GaFeBi$_2$O$_6$ (P1) by DFT-HSE06 -> magnitude of the largest Fe magnetic moment within atomic spheres 3.81 μB, magnitude of the largest O magnetic moment within atomic spheres 0.22 μB